First-principles data

HSE06 gives Co4RhNiAl6 in Imm2 (uniaxially strained by +1% along [001], zero transverse strain) a calculated band gap of 0.00 eV.
HSE06+D3 gives AlGa3Te3Se in Cm (+0.5% biaxial strain in the (001) plane) a calculated band gap of 1.39 eV.